Calculated properties

| Crystal | Case | Method | Remark | Result |
|---|---|---|---|---|
| α-cristobalite SiO2(101) slab with single (Q3) silanols at a coverage of 4.9 nm⁻² | Cl atom (in Cl2HMoOS; bonded to Mo; one of 2 alike) of the adsorbed product of the step O-MoOCl3* + H2S → O-MoOCl2(SH)* + HCl (earlier: MoOCl4 binds at O-H and loses Cl as HCl), surface coverage 0.61 nm⁻² | r2SCAN ΔSCF on r2SCAN+rVV10 geometries | not checked against measurements; the product may have lower forms | Cl 2p3/2 binding energy shift relative to Cl bonded to Mo in gas-phase MoOCl4 -0.70 eV; initial-state part of BE(Cl 2p3/2) − BE(2p3/2 of Mo-bonded Cl in MoOCl4 gas) -0.08 eV; Cl 2p3/2 BE shift due to final-state effects, referenced to Cl bound to Mo in MoOCl4 vapor -0.62 eV |
| [Bi(NH3)2(OH)(H2O)3]²⁺(aq) | roughly octahedral, singlet | ωB97M-V/SMD//B3LYP-D4 with no outer waters | - | lowest Wiberg bond order from Bi to ammonia 0.45; highest Wiberg bond order from Bi to ammonia 0.47; Wiberg index for the bismuth–hydroxide bond 0.66; min. Bi–O(aqua) Wiberg bond order (WBO) 0.12; maximum Bi–OH₂ Wiberg bond index 0.17 |